PET-OMAD-S (machine-learned potential) run on ZrTa₂Si₂ (space group P4/mbm) finished: B_0 = 172 GPa
rev-vdW-DF2 run on Au₂ZnGe (space group Fm3̄m) finished: N(E) within ~0.2 eV of E_F = 0.429 states/eV per atom, mean Fermi speed = 9.731 10⁵ m/s
MACE-MPA-0 (machine-learned potential) run on RbScC₂O₆ (space group R3̄) finished: average volume per atom = 14.3 Å^3/atom
r2SCAN run on scheelite-type BaWO4 (space group I41/a), -3% biaxial strain in the (001) plane, other dimensions held finished: mean nearest-neighbor separation = 1.930 Å, minimum distance from Ba to its nearest neighbors = 2.692 Å, maximum first-shell Ba–neighbour separation r_max = 2.702 Å
LDA run on RbFeSe₂ (space group I4̄m2) (remark: not the ground state) finished: net magnetization = 0.00 Bohr magnetons per atom
PET-OMat-S (machine-learned potential) run on ordered GaP₀.₈As₀.₂ (space group I4̄) finished: min. optical phonon freq. at Γ (imag. as negative) = 102.5 1/cm, average κ_L at room temperature = 40.24 W m⁻¹ K⁻¹, lattice thermal conductivity perpendicular to the c axis at room temperature = 40.21 W m⁻¹ K⁻¹, c-axis lattice thermal conductivity at room temperature = 40.31 W m⁻¹ K⁻¹, Tr(κ_L)/3 at room temperature with zero isotopic mass variance = 41.85 W m⁻¹ K⁻¹
r2SCAN run on sodium potassium niobate (space group Pm) finished: average volume per atom = 12.7 Å^3/atom
PBEsol run on SrSnTeO₆ (space group P312) finished: average volume per atom = 14.6 Å^3/atom